Calculated properties

Task: estimate the rev-vdW-DF2 result for WO2Cl2* dissociation into WOCl2* and O* on the Si-terminated (112) surface of tetragonal WSi2 with 7.2 preadsorbed H atoms per nm² (1.24 nm² surface supercell) (remark: this method missed its lab check on clean surfaces' barriers; the layer rearranges into a higher form than its reference, and a lower one may exist).
Answer: activation energy from the adsorbed reactant 0.97 eV

Task: estimate the rev-vdW-DF2 result for the reaction TaCp(CO)4* → Ta(cyclo[CCHCHCHCH])(CO)4* + H* on N-terminated ε-TaN(10-11) (remark: this method missed its lab check; a lower path, on which other bonds change too, may exist).
Answer: activation energy from the adsorbed reactant 0.65 eV and transition-state level on the energy profile, with the gas-phase reactant as zero -3.12 eV

Q: What does RPBE//rev-vdW-DF2 give for the reaction Al(EtCp)I2* → Al(EtCp)I* + I* on Al/Ir-terminated IrAl(110) (remark: an adsorbate's ring lies on the surface, and has nearly left its metal; DFT didn't follow the whole path)?
A: The activation energy from the adsorbed reactant is 0.03 eV.

Q: What does rev-vdW-DF2 give for the dissociation of adsorbed CH3CHCH2 into adsorbed CH2CHCH2 and H on Pt(111) (remark: this method missed its lab check)?
A: The activation energy from the adsorbed reactant is 0.75 eV and the transition-state level on the energy profile, with the gas-phase reactant as zero is -0.75 eV.

Task: estimate the RPBE//rev-vdW-DF2 result for the TiSi2(111) surface reaction SiH3N(CH3)2* → SiH2N(CH3)2* + H* (C54 structure, Si-terminated slab, 13.2 at./nm² of preadsorbed F) (1.36 nm² surface supercell) (remark: the surface itself rearranges; the layer rearranges into a lower form than its reference; it may split as it lands; the layer has a lower arrangement that the search missed; the barrier may be too high, as the path starts above the reactants' lowest state; counts from the reactant's rearranged layer; the top may be too high, as its layer is in a higher form than the reactant's; the search may have missed a lower arrangement of the layer; may include a further rebuilding of the surface; the layer is metastable).
Answer: activation energy from the adsorbed reactant 1.21 eV

Task: estimate the optB88-vdW//rev-vdW-DF2 result for the reaction Si3H8* → SiH3SiH2SiH2* + H* on Co/Si-terminated CoSi(100) precovered with 4.3 PF3 per nm² (1.17 nm² cell) (remark: the same calculation in rev-vdW-DF2 missed its lab check on clean surfaces' barriers).
Answer: activation energy from the adsorbed reactant 0.18 eV and transition-state level on the energy profile, with the gas-phase reactant as zero -1.07 eV

Task: estimate the r2SCAN+rVV10//rev-vdW-DF2 result for the step AlH(CH3)* → AlH* + CH3* on the (001) surface of η2-CuAl (b < c < a) with Al/Cu termination (remark: the same calculation in rev-vdW-DF2 missed its lab check; the barrier may be too low, as DFT didn't follow the whole path).
Answer: activation energy from the adsorbed reactant 0.90 eV

Q: What does optB88-vdW//rev-vdW-DF2 give for the reaction CNH* → NH* + C* on Al-terminated NiAl(100) (remark: the same calculation in rev-vdW-DF2 missed its lab check)?
A: The activation energy from the adsorbed reactant is 0.98 eV.

Task: estimate the optB88-vdW//rev-vdW-DF2 result for the splitting of surface-bound N2H4 into 2 surface-bound NH2 fragments on iridium(111) with a pre-existing fluorine coverage of 7.8 atoms per nm² (1.03 nm² surface supercell) (remark: the same calculation in rev-vdW-DF2 missed its lab check on clean surfaces' barriers).
Answer: activation energy from the adsorbed reactant 0.74 eV, reverse activation barrier from the separately adsorbed products 0.83 eV and transition-state energy relative to that on the clean surface, both referenced to the gas phase -1.67 eV

Q: What does RPBE//rev-vdW-DF2 give for the reaction Cu(P(CH3)3)(Cp)* → Cu(cyclo[CCHCHCHCH])(P(CH3)3)* + H* on Al-terminated θ-CuAl2(001) precovered with 3.3 (Cp) per nm² (1.83 nm² cell) (remark: the surface itself rearranges; the layer rearranges into a higher form than its reference, and a lower one may exist; the search may have missed a lower arrangement of the layer; the reactant is unbound in this method, so this means little)?
A: The activation energy from the adsorbed reactant is 2.30 eV.

Task: estimate the RPBE//rev-vdW-DF2 result for the surface reaction MoCl5(a) → MoCl4(a) + Cl(a) on the Si termination of tetragonal MoSi2(112) in the presence of 4.8 preadsorbed Cl atoms per nm² (1.24 nm² surface supercell) (remark: the surface itself rearranges; the layer rearranges into a higher form than its reference, and a lower one may exist; it may split as it lands; the reactant is unbound in this method, so this means little).
Answer: activation energy from the adsorbed reactant 0.50 eV

Q: What does RPBE//rev-vdW-DF2 give for the reaction SiI3OCH(CH3)2* → SiI2OCH(CH3)2* + I* on Si/Ti-terminated Ti5Si3(0001) (remark: the program warned about an electronic state; an adsorbate has partly split; it probably has a faster way to split)?
A: The activation energy from the adsorbed reactant is 0.09 eV.

Q: What does optB88-vdW//rev-vdW-DF2 give for SiCl3N(CH3)2* dissociation into N(CH3)2* + SiCl3* on the silicon-terminated (210) surface of HfSi (b < c < a setting) (remark: the same calculation in rev-vdW-DF2 missed its lab check; only an estimate, as no saddle converged; further bonds break past the saddle)?
A: The activation energy from the adsorbed reactant is 0.03 eV and the transition-state level on the energy profile, with the gas-phase reactant as zero is -1.00 eV.

Q: What does optB88-vdW//rev-vdW-DF2 give for the reaction ZrF* → Zr* + F* on Si-terminated ZrSi2(021) (axes c < a < b) (remark: the same calculation in rev-vdW-DF2 missed its lab check)?
A: The activation energy from the adsorbed reactant is 1.68 eV.

Task: estimate the r2SCAN+rVV10//rev-vdW-DF2 result for the reaction Zr(CH3)2* → Zr(CH2)(CH3)* + H* on Al-terminated D023-ZrAl3(110) (remark: the same calculation in rev-vdW-DF2 missed its lab check; the barrier may be too low, as DFT didn't follow the whole path).
Answer: activation energy from the adsorbed reactant 0.98 eV

Task: estimate the r2SCAN+rVV10//rev-vdW-DF2 result for the reaction Ru(C2H5)Cp(CO)2* → Ru(C2H5)Cp(CO)* + CO* on Ru(10-11) (remark: the same calculation in rev-vdW-DF2 missed its lab check; the saddle is mainly another motion than the bond's breaking).
Answer: activation energy from the adsorbed reactant 0.44 eV